Computed values

clean TiN(100), reaction C5H9O2* → C5H9O* + O* at a full inhibitor layer of pivalic acid (bound by tBuCOOH → C5H9O2* + ½ H2; 3.9 per nm²), cell footprint 1.78 nm² by transition-state theory on optB88-vdW//r²SCAN+rVV10 (remark: r2SCAN+rVV10 missed its lab check on layers' densities and losses; faster ways of decomposing weren't searched; the loss may only thin the layer; the product can fall back, so it assumes a further step that takes 1 s; the products may lie far above their lowest places; with estimated vibrations) → log10 of the site-normalized net reaction rate in s⁻¹ at 150 °C, with competing channels neglected -20.4, log10 of the site-normalized net reaction rate in s⁻¹ at 250 °C, with competing channels neglected -16.5, log10 of the site-normalized net reaction rate in s⁻¹ at 350 °C, with competing channels neglected -13.9, log10 of the site-normalized net reaction rate in s⁻¹ at 450 °C, with competing channels neglected -12.0
Ru (10$\bar{1}$0), bare, MoF6 adsorbed, cell footprint 0.92 nm² by transition-state theory on r²SCAN+rVV10 (remark: r2SCAN+rVV10's magnetism here may be an artefact) → Arrhenius activation energy for molecular desorption (250 °C) 3.26 eV, log10(ν$_{des}$ / s⁻¹) for desorption of the intact molecule at 250 °C 17.6, log10[k$_{des}$,mol (s⁻¹)] at 150 °C -21.3, log10[k$_{des}$,mol (s⁻¹)] at 250 °C -13.8, log10[k$_{des}$,mol (s⁻¹)] at 350 °C -8.8, log10[k$_{des}$,mol (s⁻¹)] at 450 °C -5.2
Cu (111), bare, reaction [C4H9S]* + Ru(EtCp)(dmpd) → dmpd* + [C4H9S]Ru(EtCp) (Ru(EtCp)(dmpd) = (2,4-dimethylpentadienyl)(ethylcyclopentadienyl)ruthenium) at a full inhibitor layer of butanethiol (bound by BuSH → C4H9S* + ½ H2; 6.1 per nm²), cell footprint 1.48 nm² by optB88-vdW//r²SCAN+rVV10 (remark: not checked against measurements; a surface atom is drawn up, over an unknown barrier; an inhibitor lifts off the surface, over an unknown barrier; from a constrained structure, not a true saddle; its electronic state is in doubt) → E$_{TS}$ relative to the separated reactants 3.66 eV, barrier height measured from the adsorbed state 4.26 eV
clean c-TaN(100), distorted, reaction Ru(acac)3 → Ru(acac)2* + acac* (Ru(acac)3 = tris(acetylacetonato)ruthenium), in-plane cell area 1.54 nm², pressure of the gas 10 Pa by transition-state theory on optB88-vdW//r²SCAN+rVV10 (remark: r2SCAN+rVV10 missed its lab check on sticking probabilities; crowded by its periodic images; from a constrained structure, not a true saddle; its electronic state is in doubt; the adsorbed molecule has a nearly broken bond; the ideal slab's distortion is peculiar to this cell; with estimated vibrations) → Arrhenius activation energy referenced to the adsorbed state at 250 °C 0.56 eV, log10 of the surface reaction rate constant relative to the adsorbed state, k in s⁻¹, T = 250 °C 6.6